{"formula": "LuTiGe", "sg": "P4/nmm", "xc": "r2SCAN", "Ge 4s orbital occupancy per atom": 1.3, "band center ε_4s − E_F of occupied Ge states [eV]": -8.88, "Ge 4p orbital occupancy per atom": 3.3, "band center ε_4p − E_F of occupied Ge states [eV]": -2.65}
{"formula": "Y2AlGe", "sg": "Amm2", "xc": "r2SCAN", "Ge 4p orbital occupancy per atom": 3.2, "band center ε_4p − E_F of occupied Ge states [eV]": -2.56}
{"formula": "SnVF4", "sg": "C2/c", "xc": "r2SCAN+U", "F 2p orbital occupancy per atom": 5.6, "band center ε_2p − E_VBM of occupied F states [eV]": -6.37}
{"formula": "Ba3Pa2PuAs6", "sg": "C2/m", "xc": "r2SCAN+rVV10", "Pu 5f orbital occupancy per atom": 5.3, "band center ε_5f − E_F of occupied Pu states [eV]": -1.22, "As 4s orbital occupancy per atom": 1.5, "band center ε_4s − E_F of occupied As states [eV]": -10.30, "As 4p orbital occupancy per atom": 4.0, "band center ε_4p − E_F of occupied As states [eV]": -2.37}
{"formula": "Ir2GaAl", "sg": "P4/mmm", "xc": "r2SCAN", "Al 3p orbital occupancy per atom": 2.1, "band center ε_3p − E_F of occupied Al states [eV]": -5.82}
{"formula": "Ba4RhAg", "sg": "C2/c", "xc": "r2SCAN", "Ba 5p orbital occupancy per atom": 6.0, "band center ε_5p − E_F of occupied Ba states [eV]": -14.28, "Rh 4d orbital occupancy per atom": 9.1, "band center ε_4d − E_F of occupied Rh states [eV]": -1.75, "Ag 4d orbital occupancy per atom": 9.9, "band center ε_4d − E_F of occupied Ag states [eV]": -5.00}
{"formula": "CaSc2S4", "sg": "Pnma", "xc": "r2SCAN", "Sc 3d orbital occupancy per atom": 1.6, "S 3p orbital occupancy per atom": 5.0, "band center ε_3p − E_VBM of occupied S states [eV]": -2.26}
{"formula": "portlandite (slaked lime)", "xc": "r2SCAN+rVV10", "O 2p orbital occupancy per atom": 5.2, "band center ε_2p − E_VBM of occupied O states [eV]": -1.74, "H 1s orbital occupancy per atom": 0.3, "band center ε_1s − E_VBM of occupied H states [eV]": -4.60}
{"formula": "Ru2GaGe", "sg": "Fm-3m", "xc": "r2SCAN", "Ge 4s orbital occupancy per atom": 1.2, "band center ε_4s − E_F of occupied Ge states [eV]": -9.78, "Ge 4p orbital occupancy per atom": 2.5, "band center ε_4p − E_F of occupied Ge states [eV]": -4.60}
{"formula": "Sc2Pd2Al", "sg": "Immm", "xc": "r2SCAN", "Sc 3d orbital occupancy per atom": 1.7, "band center ε_3d − E_F of occupied Sc states [eV]": -2.17, "Pd 4d orbital occupancy per atom": 9.3, "band center ε_4d − E_F of occupied Pd states [eV]": -3.94, "Al 3p orbital occupancy per atom": 2.6, "band center ε_3p − E_F of occupied Al states [eV]": -2.68}
{"formula": "Ni5Ga3", "sg": "Cmmm", "xc": "r2SCAN", "Ni 3d orbital occupancy per atom": 8.9, "band center ε_3d − E_F of occupied Ni states [eV]": -2.13, "Ga 4s orbital occupancy per atom": 1.2, "band center ε_4s − E_F of occupied Ga states [eV]": -7.68, "Ga 4p orbital occupancy per atom": 2.5, "band center ε_4p − E_F of occupied Ga states [eV]": -4.62}
{"formula": "ordered La2PTe0.5Se0.5", "sg": "P2/m", "xc": "r2SCAN+rVV10", "La 5d orbital occupancy per atom": 2.0, "La 4f orbital occupancy per atom": 0.2, "band center ε_4f − E_F of occupied La states [eV]": -2.33, "P 3p orbital occupancy per atom": 3.8, "band center ε_3p − E_F of occupied P states [eV]": -2.59, "Te 5s orbital occupancy per atom": 1.6}
{"formula": "PbB2S4", "sg": "Cccm", "xc": "r2SCAN", "Pb 6s orbital occupancy per atom": 2.0, "band center ε_6s − E_VBM of occupied Pb states [eV]": -7.09, "Pb 6p orbital occupancy per atom": 1.4, "B 2p orbital occupancy per atom": 2.3, "S 3p orbital occupancy per atom": 4.4, "band center ε_3p − E_VBM of occupied S states [eV]": -2.96}
{"formula": "K3Pa2PuSe6", "sg": "C2/m", "xc": "r2SCAN+rVV10", "K 3p orbital occupancy per atom": 6.0, "band center ε_3p − E_VBM of occupied K states [eV]": -15.16, "Pa 6d orbital occupancy per atom": 2.5, "Pa 5f orbital occupancy per atom": 1.8, "band center ε_5f − E_VBM of occupied Pa states [eV]": -1.03, "Pu 6d orbital occupancy per atom": 1.9}
{"formula": "K2CrNpSe4", "sg": "P2/m", "xc": "r2SCAN+rVV10", "K 3p orbital occupancy per atom": 6.0, "band center ε_3p − E_F of occupied K states [eV]": -14.80, "Cr 3d orbital occupancy per atom": 4.6, "band center ε_3d − E_F of occupied Cr states [eV]": -2.84, "Np 6d orbital occupancy per atom": 2.1, "Np 5f orbital occupancy per atom": 4.1}
{"formula": "K2SnSbH", "sg": "P2_1/m", "xc": "r2SCAN+rVV10", "Sb 5s orbital occupancy per atom": 1.7, "band center ε_5s − E_VBM of occupied Sb states [eV]": -8.74, "Sb 5p orbital occupancy per atom": 4.0, "band center ε_5p − E_VBM of occupied Sb states [eV]": -1.76, "H 1s orbital occupancy per atom": 1.2, "band center ε_1s − E_VBM of occupied H states [eV]": -4.81}
{"formula": "KNiAsO4·H2O", "sg": "Pmn2_1", "xc": "r2SCAN+U", "K 3p orbital occupancy per atom": 6.0, "band center ε_3p − E_VBM of occupied K states [eV]": -11.55, "Ni 3d orbital occupancy per atom": 8.2, "band center ε_3d − E_VBM of occupied Ni states [eV]": -2.21, "H 1s orbital occupancy per atom": 0.4, "band center ε_1s − E_VBM of occupied H states [eV]": -7.49}
{"formula": "Ag5Au12Al2", "sg": "Immm", "xc": "r2SCAN", "Ag 4d orbital occupancy per atom": 9.9, "band center ε_4d − E_F of occupied Ag states [eV]": -4.68, "Au 5d orbital occupancy per atom": 9.7, "band center ε_5d − E_F of occupied Au states [eV]": -4.57, "Al 3p orbital occupancy per atom": 2.5, "band center ε_3p − E_F of occupied Al states [eV]": -4.38}
{"formula": "CoNi", "sg": "Pmmn", "xc": "r2SCAN", "Co 3d orbital occupancy per atom": 7.7, "band center ε_3d − E_F of occupied Co states [eV]": -2.99, "Ni 3d orbital occupancy per atom": 8.8, "band center ε_3d − E_F of occupied Ni states [eV]": -2.45}
{"formula": "Sc4Nb2Sn3C3", "sg": "C2/c", "xc": "r2SCAN", "Sc 3d orbital occupancy per atom": 1.8, "band center ε_3d − E_F of occupied Sc states [eV]": -2.38, "Nb 4d orbital occupancy per atom": 4.1, "band center ε_4d − E_F of occupied Nb states [eV]": -2.91, "Sn 5s orbital occupancy per atom": 1.5, "band center ε_5s − E_F of occupied Sn states [eV]": -7.44}
{"formula": "C8H9ClO2", "sg": "Pnma", "xc": "r2SCAN+rVV10", "C 2p orbital occupancy per atom": 2.7, "band center ε_2p − E_VBM of occupied C states [eV]": -5.44, "H 1s orbital occupancy per atom": 0.6, "band center ε_1s − E_VBM of occupied H states [eV]": -5.77, "O 2p orbital occupancy per atom": 4.1, "band center ε_2p − E_VBM of occupied O states [eV]": -4.88}
{"formula": "Sc8PTe4S3", "sg": "R-3m", "xc": "r2SCAN", "Te 5p orbital occupancy per atom": 4.7, "band center ε_5p − E_F of occupied Te states [eV]": -3.91, "S 3p orbital occupancy per atom": 4.7, "band center ε_3p − E_F of occupied S states [eV]": -5.65}
{"formula": "Y3Se2", "sg": "R-3m", "xc": "r2SCAN+rVV10", "Y 4d orbital occupancy per atom": 2.1, "band center ε_4d − E_F of occupied Y states [eV]": -2.69, "Se 4p orbital occupancy per atom": 4.6, "band center ε_4p − E_F of occupied Se states [eV]": -5.10}
{"formula": "Ti3Ni2Pd3", "sg": "Immm", "xc": "r2SCAN", "Ti 3d orbital occupancy per atom": 2.8, "band center ε_3d − E_F of occupied Ti states [eV]": -2.19, "Ni 3d orbital occupancy per atom": 8.8, "band center ε_3d − E_F of occupied Ni states [eV]": -2.10, "Pd 4d orbital occupancy per atom": 9.2, "band center ε_4d − E_F of occupied Pd states [eV]": -3.95}
{"formula": "C12H18Au2CuN6", "sg": "P2_1", "xc": "r2SCAN+rVV10", "N 2p orbital occupancy per atom": 3.7, "band center ε_2p − E_VBM of occupied N states [eV]": -4.19, "H 1s orbital occupancy per atom": 0.7, "band center ε_1s − E_VBM of occupied H states [eV]": -5.17}
{"formula": "C6H4BO2Cl", "sg": "C2/c", "xc": "r2SCAN+rVV10", "O 2p orbital occupancy per atom": 4.6, "band center ε_2p − E_VBM of occupied O states [eV]": -5.69, "Cl 3p orbital occupancy per atom": 5.2, "band center ε_3p − E_VBM of occupied Cl states [eV]": -3.90}
{"formula": "RbAuGeS3", "sg": "C2/m", "xc": "r2SCAN+rVV10", "Ge 4p orbital occupancy per atom": 2.2, "S 3p orbital occupancy per atom": 4.7, "band center ε_3p − E_VBM of occupied S states [eV]": -2.59}
{"formula": "Bi10Se3", "sg": "R-3m", "xc": "r2SCAN+rVV10", "Bi 6s orbital occupancy per atom": 1.9, "band center ε_6s − E_F of occupied Bi states [eV]": -10.89, "Bi 6p orbital occupancy per atom": 2.9, "band center ε_6p − E_F of occupied Bi states [eV]": -2.83, "Se 4p orbital occupancy per atom": 4.5, "band center ε_4p − E_F of occupied Se states [eV]": -3.42}
{"formula": "Ca3Au2Sb2", "sg": "C2/m", "xc": "r2SCAN+rVV10", "Au 5d orbital occupancy per atom": 9.8, "band center ε_5d − E_F of occupied Au states [eV]": -4.57, "Sb 5s orbital occupancy per atom": 1.8, "band center ε_5s − E_F of occupied Sb states [eV]": -9.37, "Sb 5p orbital occupancy per atom": 4.5, "band center ε_5p − E_F of occupied Sb states [eV]": -2.43}
{"formula": "Cu2Au3In", "sg": "Cmmm", "xc": "r2SCAN", "In 5p orbital occupancy per atom": 2.5, "band center ε_5p − E_F of occupied In states [eV]": -4.24}
{"formula": "Ba2CaZn3Ge4", "sg": "P-4m2", "xc": "r2SCAN", "Ge 4p orbital occupancy per atom": 3.8, "band center ε_4p − E_F of occupied Ge states [eV]": -1.82}
{"formula": "C13H11ClN2O2", "sg": "P-1", "xc": "r2SCAN+rVV10", "N 2p orbital occupancy per atom": 2.6, "band center ε_2p − E_VBM of occupied N states [eV]": -7.35, "Cl 3p orbital occupancy per atom": 5.7, "band center ε_3p − E_VBM of occupied Cl states [eV]": -0.45}